Simulation summary

arsenopyrite-type RuSbTe (space group P2<sub>1</sub>/c, No. 14)
functional: r2SCAN, of the electrons alone, at long wavelengths
refractive index: 4.311
birefringence: 0.422